LiBiZr2Se6 in Pmm2, at 0.5 GPa by GGA-PBEsol => calculated band gap 0.32 eV
SnMoSe4, two-dimensional crystal, uniaxially strained in-plane by +1.6%, normal to a shortest lattice vector by LDA (remark: doubtful) => E_strained − E_unstrained 1.442 meV per atom